Simulation summary

Within PBEsol, a (001) slab of SnSb (tin antimonide) (about 9 Å thick, with Y for the outermost Sn) is found to have an electronic density of states near the Fermi level (within about 0.2 eV) of 0.324 states/eV per atom.

Within optB88-vdW, the (111) surface of face-centered cubic ruthenium (10.9 Å film) is found to have an electronic density of states near the Fermi level (within about 0.2 eV) of 1.251 states/eV per atom.